CuNi3 (Pm-3m)
functional: revPBE
mean atomic volume: 11.4 A^3/atom

tetragonal Pb<sub>2</sub>CaSrO<sub>6</sub> (I-42m, tetragonal)
functional: r²SCANh
theoretical minimum direct band gap: 1.131 eV

cubic ZnTlY<sub>3</sub>P<sub>4</sub> (P-43m, cubic), under uniaxial strain of -1.6% in the [111] direction
functional: PBE
conduction-band effective mass: 0.67 m0

rhombohedral Sn<sub>4</sub>C<sub>3</sub>Ge (R3m, rhombohedral)
functional: rev-vdW-DF2
D<sub>calc</sub>: 6.370 g/cc
average nearest-neighbour interatomic distance: 2.258 Å
cell parameter a: 3.711 Å
unit-cell edge length c: 38.26 Å
average Sn-site bond length (first coordination sphere): 2.240 Å

tetragonal Cd<sub>5</sub>SeTe<sub>4</sub> (I4/mmm, tetragonal)
functional: PBE
mean atomic volume: 28.2 A^3/atom

orthorhombic Mo<sub>3</sub>WTe<sub>8</sub> (Imm2, orthorhombic)
functional: r²SCAN
remark: doubtful
conduction-band effective mass: 0.51 m0

orthorhombic TiBaO<sub>3</sub> (Cmcm, orthorhombic), 4 GPa
functional: SevenNet-0 (machine-learned potential)
polycrystalline shear modulus in the Voigt-Reuss-Hill approximation: 86.09 GPa
VRH-averaged elastic modulus E: 217.8 GPa
enthalpy relative to the Pm-3m phase: 216.1 meV/atom
experiment: TiBaO3 (P4mm) at ambient pressure: shear modulus 37 GPa (298 K), Young's modulus 110 GPa

tetragonal TiO<sub>2</sub> (P4<sub>2</sub>/nmc, tetragonal), lattice parameters set to HfO<sub>2</sub> values
functional: PBE0
theoretical bandgap energy: 3.87 eV
experiment: unstrained TiO2 (phase not stated): band gap 3.05 eV (at T above 800 K)